Relaxed structures from a DFT study of these cases:
- an N vacancy with added O near the interface of Al2SiO5 on GaN(0001)
- an N vacancy near the interface of Al2SiO5 on GaN(0001)

They can include metastable forms and reference structures, such as a clean host or a free molecule. Learned potentials proposed many of the starting structures, and made any amorphous part.

A periodic cell (Al30Ga75H4N74O77Si15, net moment 1 μB), relaxed in HSE06:
275
Lattice="11.4785 0 0 -0.4415 11.47 0 0.5053 -0.5656 23.5528" pbc="T T T"
N 3.586 0.935 0.034
N 0.994 10.147 0.046
N 0.467 1.672 0.059
N 2.695 3.973 0.093
N 8.074 5.564 0.078
N 10.281 7.856 0.072
N 7.235 8.614 0.052
N 9.379 10.881 0.079
Ga 8.46 0.736 0.497
Ga 5.383 1.506 0.496
Ga 7.572 3.744 0.542
Ga 3.636 7.546 0.541
Ga 10.684 3.012 0.643
Ga 4.508 4.527 0.58
Ga 1.417 5.307 0.631
Ga 9.872 6.017 0.616
Ga 6.694 6.835 0.628
Ga 5.847 9.842 0.565
Ga 2.817 10.567 0.595
Ga 2.241 2.201 0.691
Ga 0.584 8.343 0.66
Ga 8.934 9.092 0.726
Ga -0.334 11.389 0.716
N 8.471 0.701 2.477
N 5.396 1.459 2.477
N 7.599 3.754 2.509
N 4.509 4.514 2.549
N 3.614 7.576 2.534
N 5.845 9.892 2.528
N 2.29 2.205 2.615
N 10.687 2.992 2.587
N 1.425 5.311 2.579
N 9.824 6.053 2.571
N 6.721 6.823 2.583
N 0.561 8.347 2.591
N 8.945 9.112 2.64
N 2.757 10.631 2.556
N -0.347 11.389 2.632
Ga 6.716 0.198 3.163
Ga 3.643 0.938 3.193
Ga 0.523 1.712 3.242
Ga 8.908 2.481 3.168
Ga 5.834 3.245 3.152
Ga 2.749 4.014 3.184
Ga 11.141 4.779 3.209
Ga 8.044 5.539 3.178
Ga 4.944 6.304 3.171
Ga 1.883 7.077 3.233
Ga 10.273 7.83 3.232
Ga 7.154 8.606 3.205
Ga 4.078 9.353 3.177
Ga 1.004 10.128 3.236
Ga 9.35 10.909 3.223
N 6.723 0.193 5.123
N 8.921 2.478 5.123
N 5.835 3.253 5.108
N 2.741 4.013 5.139
N 8.047 5.542 5.135
N 4.944 6.311 5.13
N 4.069 9.368 5.141
N 3.631 0.95 5.155
N 0.53 1.708 5.184
N 11.142 4.774 5.154
N 1.868 7.081 5.177
N 10.268 7.846 5.176
N 7.154 8.611 5.156
N 0.991 10.137 5.183
N 9.366 10.904 5.168
Ga 5.404 1.477 5.748
Ga 11.575 -0.078 5.827
Ga 8.485 0.704 5.785
Ga 2.299 2.237 5.779
Ga 10.683 2.993 5.778
Ga 7.599 3.755 5.755
Ga 4.508 4.529 5.759
Ga 1.429 5.291 5.787
Ga 9.817 6.052 5.77
Ga 6.707 6.817 5.764
Ga 3.641 7.587 5.8
Ga 0.555 8.359 5.827
Ga 8.922 9.114 5.793
Ga 5.825 9.879 5.789
Ga 2.755 10.633 5.819
N 8.497 0.701 7.733
N 5.402 1.49 7.693
N 2.284 2.244 7.744
N 10.69 2.991 7.728
N 7.603 3.752 7.706
N 4.498 4.531 7.711
N 1.429 5.296 7.732
N 9.83 6.054 7.71
N 6.702 6.816 7.714
N 3.639 7.592 7.746
N 8.924 9.109 7.746
N 5.814 9.882 7.744
N 11.571 -0.085 7.79
N 0.566 8.378 7.776
N 2.749 10.652 7.797
Ga 6.716 0.207 8.323
Ga 3.642 0.987 8.285
Ga 5.825 3.278 8.345
Ga 11.148 4.774 8.348
Ga 8.051 5.552 8.296
Ga 0.516 1.709 8.373
Ga 8.931 2.488 8.362
Ga 2.748 4.035 8.38
Ga 4.94 6.301 8.39
Ga 1.882 7.077 8.386
Ga 10.271 7.839 8.356
Ga 7.147 8.598 8.363
Ga 9.351 10.882 8.417
Ga 4.057 9.354 8.459
Ga 0.995 10.152 8.498
N 6.694 0.236 10.245
O 3.701 1.246 10.182
N 8.071 5.559 10.22
N 0.51 1.693 10.34
N 8.945 2.496 10.323
N 5.831 3.302 10.29
N 2.73 4.048 10.348
N 11.16 4.756 10.299
N 4.942 6.26 10.342
N 1.882 7.064 10.317
N 10.285 7.806 10.291
N 7.135 8.585 10.306
N 4.064 9.288 10.412
N 9.306 10.874 10.392
N 0.957 10.145 10.493
Ga 7.607 3.812 10.844
Ga 9.822 6.038 10.845
Ga 5.448 1.514 10.901
Ga 2.253 2.273 10.875
Ga 6.715 6.786 10.876
Ga 0.553 8.313 10.939
Ga 5.828 9.894 10.913
Ga 11.498 -0.072 11.044
Ga 8.435 0.719 10.951
Ga 10.696 3.005 10.964
Ga 4.496 4.519 11.043
Ga 1.416 5.322 10.958
Ga 8.907 9.032 10.989
Ga 3.635 7.498 11.11
Ga 2.808 10.46 11.397
H 9.047 8.703 12.481
O 6.031 10.421 12.604
O 2.236 2.1 12.716
O 7.574 3.824 12.693
O 9.78 5.662 12.689
O 6.835 6.385 12.657
O 8.357 1.092 12.822
O 5.468 1.809 12.753
O 0.923 8.162 12.753
O 11.085 0.368 12.896
O 11.101 3.143 12.871
O 4.162 4.108 12.899
O 1.155 5.437 12.857
O 3.553 6.933 12.853
O 3.377 9.868 13.108
Al 7.117 2.26 13.399
Al 0.624 1.764 13.496
Al 11.115 4.815 13.486
Al 8.185 5.422 13.499
Al 3.869 2.159 13.576
Al 2.143 6.613 13.786
Al 9.502 0.181 13.876
O 8.131 10.093 14.019
Si 6.438 10.077 14.089
Si 0.529 8.78 14.191
Al 6.322 7.007 14.254
Si 4.256 4.707 14.426
Si 2.889 10.607 14.43
O 3.514 0.713 14.46
O 10.474 8.799 14.508
O 1.289 10.171 14.492
O 8.095 7.009 14.61
O 5.939 8.627 14.555
O 5.536 5.553 14.816
Al 8.8 8.61 14.846
O 8.773 4.464 14.861
O 7.088 2.379 15.073
O 4.046 3.178 15.109
O 2.944 5.466 15.101
O 1.164 7.506 15.074
O 6.455 -0.327 15.193
O 0.833 1.724 15.165
O 11.193 5.239 15.265
O 9.746 0.757 15.453
O 3.538 10.236 15.939
Si 9.766 4.752 16.024
Al 0.096 6.755 16.429
O 8.577 9.213 16.415
Al 1.07 0.82 16.552
Si 6.668 2.427 16.573
Al 5.589 -0.378 16.677
O 5.296 1.524 16.845
Al 3.619 2.437 16.778
O 10.11 3.365 16.846
O 9.69 6.11 16.947
O 0.771 10.593 16.93
Al 9.49 1.353 17.001
O 1.79 3.511 16.993
Al 2.781 5.062 16.965
O 6.612 3.881 17.214
O 2.701 0.991 17.263
O 1.462 6.188 17.422
O 11.169 8.153 17.399
O 7.777 1.607 17.525
Al 2.646 10.651 17.451
Al 11.715 3.237 17.691
O 4.026 3.92 17.735
O 3.884 6.629 17.706
O 6.7 6.777 17.751
Si 8.13 9.696 17.831
O 6.519 10.135 17.786
O 11.308 1.386 17.865
Si 0.385 9.422 17.997
O 9.365 -0.285 18.215
Al 8.428 6.734 18.224
O 2.013 9.062 18.239
O 4.203 10.841 18.267
Si 5.312 6.909 18.538
Al 2.401 7.328 18.462
Al 5.579 4.101 18.591
O 8.44 8.442 18.819
O 11.315 4.1 19.141
Al 10.741 0.152 19.245
Al 5.437 10.071 19.24
O 11.214 10.185 19.226
O 8.835 5.31 19.265
O 4.965 8.313 19.292
Al 7.536 1.737 19.391
O 9.164 2.545 19.447
O 6.198 2.83 19.64
O 5.372 5.592 19.559
Si 9.768 4.089 19.651
O 7.099 0.09 19.986
O 2.064 6.959 20.065
O 10.685 0.909 20.894
O 5.352 10.03 21.094
O 1.74 -0.37 21.306
O 7.664 1.996 21.343
O 1.42 2.575 21.316
O 10.133 3.817 21.279
O 2.321 4.733 21.326
O 9.39 7.313 21.313
O 4.609 2.63 21.417
O 6.35 7.501 21.359
O 2.927 9.049 21.374
O 8.037 9.854 21.354
Al 9.437 2.151 21.529
Si 6.239 2.948 21.514
O 6.69 4.49 21.505
Al 5.662 5.883 21.518
O 0.283 6.031 21.485
Si 2.414 6.361 21.509
O 4.047 6.686 21.514
Al 4.606 8.442 21.539
O 0.237 8.649 21.466
Si 6.757 10.804 21.489
Al 0.462 4.24 21.59
Al 7.927 8.14 21.707
Al 0.83 0.997 21.756
Al 3.05 3.214 21.802
Si 1.519 9.597 21.825
Si 10.874 7.322 21.87
H 4.04 0.371 22.569
H 8.541 5.014 22.613
H 9.886 10.235 22.616
N 7.179 -0.332 23.258
N 9.466 1.942 23.425
N 6.314 2.701 23.418
N 2.312 6.533 23.377
N 11.689 4.179 23.523
N 5.472 5.727 23.537
N 4.628 8.749 23.502
